First-principles data

formula & system & method & remark & Ir 4f7/2 binding energy (referenced to the Fermi level, calibrated to one measured line) [eV] & ΔE_B(Ir 4f7/2) relative to the substrate line [eV] & initial-state term of ΔE_B(Ir 4f7/2) relative to the substrate line [eV] & final-state contribution to the Ir 4f7/2 core-level shift relative to the substrate peak [eV] \\
\hline
Ir(111) with one fcc-bound O atom per four top-layer Ir atoms (2×2 periodicity) & surface Ir atom (bonded to O and 9 Ir, and to Cl of the adsorbate; 1.2 Å below the adsorbate-free surface's top heavy atom) beside reacted MoOCl4 (split into Cl3MoO (on Ir and O) and Cl (on Ir)), coverage 0.98 × 10¹⁴ cm⁻² & r2SCAN ΔSCF on r2SCAN+rVV10 geometries & its lab check passed, but had no case like this; other products may be lower & 60.73 & -0.08 & -0.05 & -0.03 \\